First-principles data

- CdHgMg2Se4 [#121]: HSE06 calculated bandgap energy 1.94 eV
- AgHg2InTe4 [I-42m]: HSE06 calculated bandgap energy 0.47 eV
- In2AgPSe2 [#119]: HSE06 calculated bandgap energy 0.86 eV
- stannite-type GaZn2CuS4: r²SCANh calculated bandgap energy 2.51 eV
- Ga2Se5 [#12]: HSE06 with spin-orbit coupling calculated bandgap energy 1.83 eV
- In3O4 [Fd-3m]: HSE06 calculated bandgap energy 0.00 eV
- Ag2HgSiSe2S2 [P1]: r²SCANh calculated bandgap energy 1.73 eV
- In2CdGeN4 [#31]: HSE06 calculated bandgap energy 1.44 eV
- SrGe2O5 [Pbam]: HSE06 calculated bandgap energy 4.17 eV
- Y2GeCl2 [#166]: r²SCAN+D4 calculated bandgap energy 0.33 eV
- Ru6CaP4 [#187]: r2SCAN calculated bandgap energy 0.00 eV
- V2MgO4 [#88]: r²SCAN+U calculated bandgap energy 1.42 eV